{"compound": "a 2-atom Pt cluster on monolayer WS2", "system": "unreacted with the surface", "method": "HSE06+D3(BJ)//r2SCAN+rVV10", "remark": "the same calculation in r2SCAN+rVV10 missed its lab check", "energy of the heaped or upright form less the flat-lying form [eV]": 0.89}
{"compound": "reaction Si2* → 2 Si* on Co/Si-terminated CoSi(100)", "method": "r2SCAN+rVV10//rev-vdW-DF2", "remark": "not checked against measurements; the slab's lower magnetic state isn't used", "ΔE_r (each adsorbed species calculated separately) [eV]": 0.32}
{"compound": "interstitial O in amorphous In-Ga-Zn oxide (In:Ga:Zn = 2:1:1)", "system": "at a site where it rests at charge 0 as a peroxide ion, with O bonded to Ga at 2.01 Å, In at 2.18 Å, and O bonded to In at 2.20 Å, In at 2.21 Å, In at 2.60 Å", "method": "HSE06", "remark": "a learned potential made the glass; not checked against measurements, and a related check on crystals missed; one site in one model", "trap level E_t − E_v (-2/0) [eV]": 1.84}
{"compound": "monoclinic HfO₂", "system": "Ru_Hf, charge -3, spin 1/2, about C1 symmetry, nucleus: O with 3 Hf at 2.02 to 2.12 Å, 2.99 Å from the atom with the most spin", "method": "r2SCAN on HSE06 geometries", "remark": "this charge is never the stable one", "C_Q(¹⁷O) [MHz]": 0.96, "Voronoi spin population of the atom [electrons]": 0.027}
{"compound": "dissociation of CH₃CHC* into CH₂CHC* and H* on the Si-terminated TiSi(210) surface (lattice parameters b < c < a)", "method": "rev-vdW-DF2", "remark": "not checked against measurements", "ΔE_r (each adsorbed species calculated separately) [eV]": 0.07}
{"compound": "fluorinated anatase TiO2(001), with 4.7 terminal F per nm²", "system": "etch step HBr(g) → Br (on 1 Ti) + H (on 1 O) (HBr splitting its H-Br bond, starting over Ti and O), simulation cell with a 1.28 nm² cross-section parallel to the surface", "method": "r2SCAN+rVV10", "remark": "not checked against measurements; a higher saddle may lie on the way; the saddle covers only a later part of the step", "E(TS) − E(adsorbed state) [eV]": 0.20, "transition-state energy relative to the separated reactants [eV]": -0.11, "effective activation energy E_a,eff (largest uphill climb from any state to a later one) [eV]": 0.20}
{"compound": "gas-phase ion-pair formation e⁻ + BMe2(StBu) → BMe(StBu)⁺ + CH3⁻ + e⁻", "method": "r2SCAN-D4//ωB97X-D3(BJ)", "remark": "not checked against measurements", "thermodynamic threshold (T = 0 K) [eV]": 10.02}
{"compound": "dissociative (e,2e) reaction of gas-phase RuH₂(CO) leading to neutral RuH(CO) and the H⁺ ion", "method": "PBE0-D3(BJ)//ωB97X-D3(BJ)", "remark": "not checked against measurements", "thermodynamic threshold (T = 0 K) [eV]": 16.42}
{"compound": "α-cristobalite SiO₂(101) with 4.9 Q³ silanols/nm²", "system": "Mg atom (in C6H18HfMgN3O; bonded to O and N, and to 2 O of the surface) of the adsorbed product of the step Mg-O-H* + Hf(NMe2)4 → Mg-O-Hf(NMe2)3* + HNMe2 (earlier: MgCp2 binds at O-H and loses Cp as CpH, then H2O replaces the grafted group's Cp with OH, releasing CpH), coverage 0.61 × 10¹⁴ cm⁻²", "method": "r2SCAN ΔSCF on r2SCAN+rVV10 geometries", "remark": "not checked against measurements; the product may have lower forms", "core-level Mg 2p3/2 binding-energy shift (relative to Mg bonded to 10 C in gaseous MgCp2) [eV]": -0.93, "initial-state part of the Mg 2p3/2 shift (relative to Mg bonded to 10 C in gaseous MgCp2) [eV]": -0.51, "final-state (screening) part of the Mg 2p3/2 shift (relative to Mg bonded to 10 C in gaseous MgCp2) [eV]": -0.42}
{"compound": "gas-phase ion-pair formation e⁻ + AlF3(PMe3) → AlF2(PMe3)⁺ + F⁻ + e⁻", "method": "ωB97M-V//ωB97X-D3(BJ)", "remark": "not checked against measurements", "thermodynamic threshold (T = 0 K) [eV]": 9.29}
{"compound": "thermal ALD of RhSi on Si-terminated MnP-type RhSi(011) (axes b < a < c) from [RhCl(PF3)2]2, then SiH4, then H2", "system": "doses: 10 Pa for 2 s then 100 Pa for 10 s then 100 Pa for 10 s, with 5 s purges", "method": "a mean-field microkinetic model on rev-vdW-DF2 (worse than guessing on published processes)", "remark": "this model missed its lab check; growth from the precursor alone may be false; some by-products' volatility is assumed; saturation is unsure, as dense layers rebuild the surface; self-limited growth, with solid SiP favoured", "net Rh deposition per ALD cycle at 300 °C [atoms/nm²]": 3.5, "net Si deposition per ALD cycle at 300 °C [atoms/nm²]": 4.6}
{"compound": "the gas-phase dissociative electron attachment e⁻ + BCl(OtBu) → BCl⁻ + OtBu", "method": "B2GP-PLYP-D3(BJ)//ωB97X-D3(BJ)", "remark": "not checked against measurements", "thermodynamic threshold (T = 0 K) [eV]": 4.43}
{"compound": "CaF2", "space_group": "Fm-3m", "system": "interstitial N", "method": "HSE06", "remark": "a lower state may be missing; the carriers may be the host's own; a charge may not be stable; the host's gap may be too narrow; this method missed its lab check", "trap level E_t − E_v (+2/+3) [eV]": 0.42, "trap depth E_c − E_t (+2/+3) [eV]": 9.02, "trap level E_t − E_v (+1/+2) [eV]": 2.04, "trap depth E_c − E_t (+1/+2) [eV]": 7.40}
{"compound": "CH₃C(CH₂)CH₃(ads) → CH₃C(CH)CH₃(ads) + H(ads) on the W(110) surface", "method": "rev-vdW-DF2", "d_TS(C-H), breaking bond [Å]": 1.71, "TS imaginary mode frequency with a frozen slab (absolute value) [cm^-1]": 743, "net QTAIM charge on the adsorbate in the transition state [e]": -0.94, "ΔZPE‡ (forward) [eV]": -0.14}
{"compound": "P/CoAl(110) adlayer system with atomic P on the mixed Al/Co termination", "system": "0.91 nm² of surface per periodic cell", "method": "RPBE//rev-vdW-DF2", "remark": "not checked against measurements", "E_form per adsorbate (mean, 1.1 nm⁻², reference states PH₃(g), H₂(g)) [eV]": -1.21, "E_form per adsorbate (mean, 4.4 nm⁻², reference states PH₃(g), H₂(g)) [eV]": -1.18, "E_form per adsorbate (mean, 6.6 nm⁻², reference states PH₃(g), H₂(g)) [eV]": -0.97, "E_form per adsorbate (mean, 8.8 nm⁻², reference states PH₃(g), H₂(g)) [eV]": -0.84, "E_form per adsorbate (mean, 11.0 nm⁻², reference states PH₃(g), H₂(g)) [eV]": -0.68, "E_form per adsorbate (mean, 13.2 nm⁻², reference states PH₃(g), H₂(g)) [eV]": -0.61}
{"compound": "amorphous phase of In-Ga-Zn-O with 5:1:3 cation stoichiometry", "system": "O atom (bonded to 2 In and 2 Zn; 3.22 Å from the defect) at an O vacancy holding one H (charge -1; as H on metal; the missing O was bonded to 1 Ga and 2 Zn; nearest metals Zn at 2.0 Å, Zn at 2.0 Å, Ga at 2.1 Å, In at 2.6 Å and Ga at 3.3 Å)", "method": "r2SCAN", "remark": "such values missed their lab check; a learned potential made the glass; metals trap two of the electrons, and in HSE06 such forms are almost never as stable as charge +1; the sign means little, as η is near 1", "electric quadrupole coupling constant C_Q of the O-17 nucleus [MHz]": -1.97, "electric field gradient asymmetry parameter": 0.91}